{"compound": "YMg2Ga", "space_group": "#123", "method": "r²SCAN", "average interband contribution to Im(ε) in the 800–2500 nm range": 26}
{"compound": "Y2ScCuAl3Ge2", "space_group": "#38", "method": "r²SCAN", "average interband contribution to Im(ε) in the 800–2500 nm range": 24}
{"compound": "ordered Zr0.5Ti2.5Ru2", "space_group": "#123", "method": "r²SCAN", "average interband contribution to Im(ε) in the 800–2500 nm range": 35}
{"compound": "YPd12Sn3", "space_group": "P4/mmm", "method": "r²SCAN", "average interband contribution to Im(ε) in the 800–2500 nm range": 44}
{"compound": "Y4AuSe3", "space_group": "#65", "method": "r²SCAN", "average interband contribution to Im(ε) in the 800–2500 nm range": 21}
{"compound": "La2Pd3ZnP4", "space_group": "#115", "method": "r²SCAN", "average interband contribution to Im(ε) in the 800–2500 nm range": 28}
{"compound": "ZrAu", "space_group": "#129", "method": "r²SCAN", "average interband contribution to Im(ε) in the 800–2500 nm range": 21}
{"compound": "ZrNi2Ga5", "space_group": "#139", "method": "r²SCAN", "average interband contribution to Im(ε) in the 800–2500 nm range": 31}
{"compound": "Th2CoB10", "space_group": "Pbam", "method": "r²SCAN", "average interband contribution to Im(ε) in the 800–2500 nm range": 23}
{"compound": "Tm5Sb3", "space_group": "Pnma", "method": "r²SCAN+rVV10", "average interband contribution to Im(ε) in the 800–2500 nm range": 27}
{"compound": "Sc3Ru3SiSb2", "space_group": "P-62m", "method": "r²SCAN", "average interband contribution to Im(ε) in the 800–2500 nm range": 14}
{"compound": "NdPdSn", "space_group": "#62", "method": "r²SCAN", "average interband contribution to Im(ε) in the 800–2500 nm range": 22}
{"compound": "Zr2VNi9", "space_group": "#123", "method": "r²SCAN", "average interband contribution to Im(ε) in the 800–2500 nm range": 31}
{"compound": "AuSnTe", "space_group": "#29", "method": "r²SCAN+rVV10", "average interband contribution to Im(ε) in the 800–2500 nm range": 30}
{"compound": "La2Rh5Cu2Sb", "space_group": "#127", "method": "r²SCAN", "average interband contribution to Im(ε) in the 800–2500 nm range": 32}
{"compound": "Y3Pd2AuIn3", "space_group": "#189", "method": "r²SCAN", "average interband contribution to Im(ε) in the 800–2500 nm range": 24}